crystal & symmetry & theory & remark & highest zone-center phonon frequency [cm⁻¹] \\
\hline
TiSn4S4Se6 & P3m1 & r2SCAN+D3(BJ) & without LO-TO splitting & 338 \\